First-principles data

PBE+U predicts that K<sub>6</sub>CoO<sub>4</sub> [P6<sub>3</sub>mc] has an enthalpy of formation of -1.3 eV/atom.